{"formula": "SiO2/Si(001) interface at a compressive biaxial strain of 1.5%", "case": "O atom (bonded to 2 Si at 1.63 to 1.69 Å with an angle of 117°; 3.3 Å from the defect's centre; 0.5 Å into the Si from the interface) at a Si dangling bond (backed by three Si, a model of the Pb1 centre) (charge 0; spin moment 1 μB; 1.0 Å into the Si from the interface) in a stack", "xc": "PBEsol ΔSCF on HSE06 geometries", "remark": "atoms' shifts narrowly missed their lab check; one small model of the interface; includes this model's interface dipole", "initial-state component of the O 1s binding-energy shift, referenced to the average peak position inside the pristine a-SiO2 [eV]": -0.11, "final-state relaxation component of the oxygen 1s photoemission shift from the average line inside the amorphous SiO2 before the defect is introduced [eV]": -1.52}